HgSe₂Zn (space group Pmc2₁) by r2SCAN+SOC → hole mass (harmonic mean over directions) 0.109 m_e
Cd₂HgMg₃S₆ (space group P3m1) by DFT-PBEsol → hole mass (harmonic mean over directions) 0.425 m_e, shear modulus (Hill average) 17.01 GPa, Young's modulus (Hill average) 46.55 GPa, elastic constant C11 83.76 GPa, elastic constant C12 50.87 GPa